First-principles data

Compound; Functional; Remark; net Bader charge of the adsorbate [e]; Adsorbate-induced work function change, one adsorbate per 1.24 nm² [eV]; Highest harmonic vibrational frequency of the adsorbate [cm^-1]
W(CH3)3(ads) on Si-terminated WSi2(112), tetragonal phase; rev-vdW-DF2; some starts fell apart, so it may be short-lived; -0.37; -0.38; 3016